Pt3HgIn2 in P4/mmm
functional: HSE06
density of states within about 0.2 eV of the Fermi energy: 0.285 states/eV per atom

Pt4In3Ge in I4/mmm
functional: optPBE-vdW
density of states within about 0.2 eV of the Fermi energy: 0.375 states/eV per atom

RaIrNiSe6 in P312, fixed RaIrPtSe6 cell
functional: PBEsol
density of states within about 0.2 eV of the Fermi energy: 0.603 states/eV per atom

Ni5GaP in P4/mmm, -2% equibiaxial strain in (100)
functional: HSE03
density of states within about 0.2 eV of the Fermi energy: 0.107 states/eV per atom
strain energy per atom: 9.011 meV per atom
⟨σ∥⟩ (tension positive): -6.729 GPa

NbTi2SiC4 in P3m1
functional: HSE06
density of states within about 0.2 eV of the Fermi energy: 0.357 states/eV per atom

Au3Li7 in C2/m, on the lattice of Au3Ag7
functional: HSE06
density of states within about 0.2 eV of the Fermi energy: 0.328 states/eV per atom

RbKNaAuF6 in F-43m
functional: LDA
density of states within about 0.2 eV of the Fermi energy: 0.875 states/eV per atom

Co6Al in R-3
functional: MS0
density of states within about 0.2 eV of the Fermi energy: 0.776 states/eV per atom
spin polarization P close to the Fermi level: -59.16 %
max. atomic spin moment ms: 1.822 Bohr magnetons

MnAlB in Cmmm, on the lattice of MnGaB
functional: r2SCAN+rVV10
density of states within about 0.2 eV of the Fermi energy: 0.371 states/eV per atom

Zr2GaB in R-3m
functional: r2SCAN
density of states within about 0.2 eV of the Fermi energy: 0.429 states/eV per atom
mean Fermi velocity ⟨vF⟩: 5.031 10⁵ m/s

SrPd2Si2 in P4/nmm
functional: HISS
density of states within about 0.2 eV of the Fermi energy: 0.331 states/eV per atom

Rh5Pd2Zn in I4/mmm, fixed Pt5Pd2Zn cell
functional: PBEsol
density of states within about 0.2 eV of the Fermi energy: 1.569 states/eV per atom

Ba2PtNi3 in R-3m
functional: r2SCAN+SOC
density of states within about 0.2 eV of the Fermi energy: 0.470 states/eV per atom

LiOsI6 in R-3m, at 1 GPa
functional: PBEsol
density of states within about 0.2 eV of the Fermi energy: 1.150 states/eV per atom
spin polarization P close to the Fermi level: -7.11 %
max. atomic spin moment ms: 1.149 Bohr magnetons

Ti2CoPtSi2 in R3m
functional: OFR2
density of states within about 0.2 eV of the Fermi energy: 0.609 states/eV per atom

WIrO4 in Cmmm, +0.5% equibiaxial strain in (100)
functional: LDA
density of states within about 0.2 eV of the Fermi energy: 0.278 states/eV per atom
strain energy per atom: 1.185 meV per atom
⟨σ∥⟩ (tension positive): 3.388 GPa

Pt3AgCu4 in Pmm2
functional: BEEF-vdW
density of states within about 0.2 eV of the Fermi energy: 0.470 states/eV per atom

Sc3Au2Zn2In2 in Cm, fixed Sc3Au2Al2Zn2 cell
functional: vdW-DF3-opt2
density of states within about 0.2 eV of the Fermi energy: 0.602 states/eV per atom

Mn5CoZn4 in P4/mmm
functional: PBEsol+SOC
density of states within about 0.2 eV of the Fermi energy: 0.605 states/eV per atom
max. atomic spin moment ms: 3.189 Bohr magnetons
highest atom-resolved orbital moment mL in absolute value: 0.062 Bohr magnetons

CoCu7 in P-6m2, fixed AgCu7 cell
functional: PBEsol
density of states within about 0.2 eV of the Fermi energy: 0.790 states/eV per atom
spin polarization P close to the Fermi level: -54.73 %
max. atomic spin moment ms: 1.324 Bohr magnetons

Sr2Mn4Si3Ge in Amm2
functional: PBEsol
density of states within about 0.2 eV of the Fermi energy: 0.579 states/eV per atom
spin polarization P close to the Fermi level: -29.89 %
max. atomic spin moment ms: 2.007 Bohr magnetons

TiNi6As in P4/mmm, fixed TiNi6Sb cell
functional: SG4
density of states within about 0.2 eV of the Fermi energy: 0.598 states/eV per atom

V2Cu in Fmmm, (001) plane strained biaxially by +2.4%, remaining dimensions unchanged
functional: TPSS
remark: doubtful: the k-mesh, or the interpolation on it, may be too coarse
density of states within about 0.2 eV of the Fermi energy: 0.887 states/eV per atom

Ag3Ga in Pm-3m
functional: HSE06
density of states within about 0.2 eV of the Fermi energy: 0.275 states/eV per atom
mean Fermi velocity ⟨vF⟩: 13.17 10⁵ m/s